Calculated properties

Formula & System & Theory & Remark & T$_{low}$ of the atomic layer deposition window, scanned from 50 to 400 °C [°C] \\
\hline
thermal ALD of Rh on Rh(111) from Rh(MeCp)(chd), then H2 & doses: 10 Pa for 2 s then 100 Pa for 10 s, with 5 s purges, chd: 1,3-cyclohexadiene & a mean-field microkinetic model on rev-vdW-DF2 (worse than guessing on published processes) & this model missed its lab check; the model has no sink for the precursor's carbon, so any that stays limits growth; the precursor may go on decomposing, so the real window may end far lower; the film may be impure & 375 \\
thermal ALD of Ru on Ru(0001) from Ru(MeCp)2, then O2, then H2 & doses: 10 Pa for 2 s then 100 Pa for 10 s then 100 Pa for 10 s, with 5 s purges & a mean-field microkinetic model on r²SCAN+rVV10//rev-vdW-DF2 (worse than guessing on published processes) & this model missed its lab check; the model has no sink for the precursor's carbon, so any that stays limits growth & 225 \\
plasma-free ALD of iridium on (211)-oriented iridium using cyclopentadienyliridium dicarbonyl and then NH$_{3}$ & doses: 10 Pa for 2 s then 100 Pa for 10 s, with 5 s purges & a mean-field microkinetic model on r²SCAN+rVV10//rev-vdW-DF2 (worse than guessing on published processes) & this model missed its lab check; every site acts as a step edge in the model; the precursor already loosens a ligand as it lands; the model has no sink for the precursor's carbon, so any that stays limits growth & 350 \\
thermal CoAl ALD (starting surface: Al/Co-terminated CoAl(110), dose order: Co(acac)2, Al(CH$_{3}$)$_{2}$Cl, H$_{2}$) & doses: 10 Pa for 2 s then 100 Pa for 10 s then 100 Pa for 10 s, with 5 s purges, acac: acetylacetonate & a mean-field microkinetic model on rev-vdW-DF2 (worse than guessing on published processes) & this model missed its lab check; the model has no sink for the precursor's carbon, so any that stays limits growth; the precursor may go on decomposing, so the real window may end far lower; the film may be impure & 375 \\